HfZr2TiO8 in P2, ordered P2 structure with 75% unlike-atom pairs by SevenNet-0+D3(BJ) (machine-learned potential) => ΔE relative to the C222 ordered structure (100% unlike pairs) 0.275 meV per atom